When YB2C(100) surface [Pbam, orthorhombic] (C termination above B) is calculated with r²SCAN, the displacement of surface carbon atoms away from the middle of the slab is -0.31 Å.
When Ba5Mo2N7(010) surface [P-1, triclinic] (Ba termination above N) is calculated with r²SCAN (remark: The ionisation energy lies outside the usual range, so it may be wrong), the displacement of surface barium atoms away from the middle of the slab is -0.20 Å.